Crystal; Symmetry; Theory; Result
CaMg2PAs; P3m1; r2SCAN; mean electron mass 0.40 electron masses
monoclinic HfZrMg₁₀; C2/m, monoclinic; r2SCAN; "density 3.219 g/cm³; mean distance to the nearest neighbour 3.052 Å; mean distance from Hf to its 12 nearest neighbours 3.144 Å; mean distance from Zr to its 12 nearest neighbours 3.149 Å"
monoclinic La₄Si₃GeO₁₄; Pm, monoclinic; PBEsol; volume 15 Å³ per atom
tetragonal NaHI₂; I4/mcm, tetragonal; r2SCAN; "lowest optical phonon at the zone centre (negative if imaginary) 10.99 cm⁻¹; mean electronic relative permittivity 3.765; long-wavelength refractive index (mean over directions) 1.940; birefringence (extraordinary less ordinary index) -0.304"
orthorhombic TaNb₃Ru₄; Imm2, orthorhombic; PBEsol; bulk modulus 258 GPa
BeCdZn2Se4; Pmm2; r2SCAN; "lowest optical phonon at the zone centre (negative if imaginary) 45.94 cm⁻¹; mean lattice thermal conductivity at 300 K 7.865 W/(m K); mean lattice thermal conductivity at 300 K with a single isotope of each element 8.152 W/(m K)"
orthorhombic MgCdPtO₄; Imma, orthorhombic; PBEsol; calculated band gap 0.9 eV
In2AlGaS2Se2; Pm; r2SCAN+rVV10; mean electron mass 0.21 electron masses